First-principles data

| Compound | Symmetry | Case | experiment | Functional | Remark | Result |
|---|---|---|---|---|---|---|
| trigonal Mg₂Hg₃Zn₃Te₈ | P3m1, no. 156 | - | - | HSE06 | - | calculated lowest direct band-gap energy E_dir 0.915 eV; harmonic mean of the directional hole effective masses 0.249 mₑ |
| orthorhombic MgCdZn₃O₅ | Imm2, no. 44 | - | - | PBEsol | - | calculated bandgap 0.59 eV |
| tetragonal Al₆PAs₃Sb₂ | P-4m2, no. 115 | - | - | PET-OMat-S (machine-learned potential) | without LO-TO splitting | maximum zone-center phonon frequency (no LO-TO splitting) 394 cm^-1 |
| trigonal RbAgSiF₆ | P312, no. 149 | - | - | r²SCAN | - | E_form -2.91 eV per atom |
| tetragonal Ga₄BSb₅ | I-4m2, no. 119 | - | - | r²SCAN | - | frequency of the lowest Γ-point optical mode (negative values denote imaginary frequencies) 46.79 cm^-1 |
| tetragonal Al₃BN₂P₂ | P-4m2, no. 115 | - | - | TPSS | doubtful | electron band mass 0.37 mₑ |
| tetragonal InGaAl₂Sb₄ | P-4m2, no. 115 | at 1 GPa | - | PET-OMAD-S+D3(BJ) (machine-learned potential) | - | V/N 28.7 Å^3/atom |
| K2Li4BiSb | Pmm2 | -0.75% uniaxial strain along [001] | - | M06-SX | - | calculated bandgap 1.05 eV |
| orthorhombic Pb₂GeSeTe₂ | Imm2, no. 44 | - | - | PBEsol | - | E_form -0.30 eV per atom |
| tetragonal LaY₂TiO | P4/mmm, no. 123 | - | - | SevenNet-0 (machine-learned potential) | without LO-TO splitting | maximum zone-center phonon frequency (no LO-TO splitting) 177 cm^-1 |
| trigonal SrMg₂AsP | P3m1, no. 156 | 1 + 1 superlattice | - | SOGGA | - | isotropic aggregate VS 3.424 km/s; Debye temperature from elastic constants 393.2 K |
| cubic CaPdBi | F-43m, no. 216 | - | - | LDA | - | K0 72 GPa |
| Mn2B | I4/mcm | -1% biaxial strain in the (100) plane | unstrained Mn2B (phase not stated): band gap = 0 eV (a metal, no gap) | HSE06 | - | calculated bandgap 0.00 eV |
| arsenopyrite-type iridium dinitride | - | +2.4% biaxial strain in the (010) plane | - | r2SCAN+D3(BJ)-ATM | - | strain energy per atom 28.68 meV/atom; average in-plane stress (σxx + σyy)/2 (tensile > 0) 19.85 GPa |
| HfSnPtS6 | P3m1 | - | - | r2SCAN+D3(BJ) | - | electron band mass 0.53 mₑ |
| tetragonal SnSi₄ | I-4m2, no. 119 | on the lattice of GeSi4 | - | HISS | - | calculated bandgap 0.74 eV |
| tetragonal WAg₂Cu | I4/mmm, no. 139 | - | - | r²SCAN | - | E_form 0.86 eV per atom |
| tetragonal Pt₂AuLi₃ | P4/mmm, no. 123 | at 3 GPa | - | CHGNet 0.3.0 (machine-learned potential) | - | V/N 14.1 Å^3/atom |
| tetragonal GaBP₂ | P-4m2, no. 115 | - | - | PET-OMat-S (machine-learned potential) | - | frequency of the lowest Γ-point optical mode (negative values denote imaginary frequencies) 171.7 cm^-1 |
| rhombohedral Ge₂STe | R-3m, no. 166 | - | - | PET-OMAD-S (machine-learned potential) | - | V/N 22.2 Å^3/atom |
| trigonal Ba₃FeNb₂O₉ | P-3m1, no. 164 | - | - | MACE-MPA-0 (machine-learned potential) | - | frequency of the lowest Γ-point optical mode (negative values denote imaginary frequencies) 78.20 cm^-1 |
| tetragonal Co₄GeSi | P4/mmm, no. 123 | - | - | MACE-MPA-0 (machine-learned potential) | - | frequency of the lowest Γ-point optical mode (negative values denote imaginary frequencies) 113.6 cm^-1 |
| orthorhombic RhPdZnGa | Cmm2, no. 35 | - | - | r2SCAN+SOC | - | DOS near EF (about ±0.4 eV) 0.324 states/eV per atom |
| SiTeS | I212121 | - | - | r²SCAN | - | V/N 28.7 Å^3/atom |
| cubic Ag₃TaSe₄ | P-43m, no. 215 | - | - | HSE06 | - | calculated lowest direct band-gap energy E_dir 2.959 eV |
| alpha-trisilicon tetranitride | - | - | refractive index = 2.1 (α, single crystal); Si3N4 (phase not stated): electronic permittivity = 4 | PBEsol | - | mean electronic dielectric constant ε∞ 4.329; static refractive index n(0) averaged over directions 2.080; signed birefringence (nε − nω) -0.017 |
| AgPdIn2Bi2 | F222 | - | - | MS0 | - | DOS near EF (about ±0.2 eV) 0.394 states/eV per atom |
| cubic AgSn₂ | Fm-3m, no. 225 | - | - | r²SCAN | - | lattice parameter along the a axis 6.736 Å; crystal density 7.503 g/cm³; ⟨dNN⟩ 2.917 Å; distance from tin to the closest atom in its first coordination shell 2.917 Å; longest Sn–X distance (X = first-shell neighbor) 2.917 Å |
| monoclinic K₂CaCl₄ | C2/m, no. 12 | - | - | PBEsol | doubtful | electron band mass 0.45 mₑ |
| Mg2ZrO4 | C2/m | - | - | OFR2 | - | V/N 12.8 Å^3/atom |
| tetragonal Cs₂GeF₂Cl₄ | I4/mmm, no. 139 | - | - | r²SCAN | - | lattice parameter along the a axis 7.055 Å; lattice parameter c 10.29 Å; crystal density 3.361 g/cm³; ⟨dNN⟩ 2.424 Å; distance from germanium to the closest atom in its first coordination shell 1.801 Å; longest Ge–X distance (X = first-shell neighbor) 1.801 Å |
| tetragonal KLiMg₂Bi₂ | P4mm, no. 99 | - | - | PET-OMat-S (machine-learned potential) | - | K0 15 GPa |